DFT results

* zirconium tin telluride ZrSnTe₄ (#10), +3% axial strain in the [001] direction: PBE+D3(BJ) electronic DOS in a window of about ±0.2 eV centered on the Fermi energy 0.476 states/eV per atom, elastic strain energy 3.868 meV atom⁻¹, uniaxial stress σ (positive in tension) 1.438 GPa